DFT results

When F_i–Zn_In in cubic In2O3 (charge -1, spin 1/2, on the In site with 6 O at a mean 2.18 Å, about C1 symmetry, nucleus: F with 2 In at 2.13 to 2.15 Å and 1 O at 2.34 Å, part of the defect, 2.34 Å from the atom with the most spin) is calculated with HSE06 (remark: in a test radical the isotropic part was over 25% off the all-electron value), the principal value of A(¹⁹F) with the smallest magnitude is 10.9 MHz, the intermediate-magnitude principal value of the ¹⁹F hyperfine tensor is 11.5 MHz, the principal value of A(¹⁹F) with the largest magnitude is 320 MHz and the core-electron contribution A_1c to the ¹⁹F Fermi contact term is -69.6 MHz.